DFT-HSE06 run on CoAsO4 (Pnc2), Ge substituting for As, 1 in 4 (remark: doubtful) finished: computed largest eigenvalue gap in the neighborhood of the Fermi level = 1.523 eV